Simulation summary

Te₄VZr₂ (space group C2/m, #12) by r2SCAN+rVV10 => mean Bader effective charge QB of Zr 1.57 e, mean Bader effective charge QB of V 1.06 e, mean Bader effective charge QB of Te -1.05 e
tetragonal SrCrO3 (space group P4/mmm) by r2SCAN+U => mean Bader effective charge QB of Sr 1.63 e, mean Bader effective charge QB of Cr 2.08 e, mean Bader effective charge QB of O -1.23 e